Calculated properties

Within RPBE//r²SCAN+rVV10, the etch step (*O)3Si(CH3) + HF(g) + H2O(g) → (*O)2SiF(CH3) + *OH + H2O(g) (HF breaking the Si-O back bond, with H2O as the proton's relay) on α-cristobalite SiO2(101) with 4.9 single silanols per nm² (1.63 nm² cell) (remark: not checked against measurements) is found to have an E$_{coads}$ (both molecules before reaction, negative when bound) of -0.76 eV, an overall reaction energy (isolated reactants to isolated products) of 1.25 eV, a reaction energy ΔE at the most favourable site found (isolated reactants to isolated products) of -0.06 eV and a reaction energy from separated reactants to adsorbed products of 1.12 eV.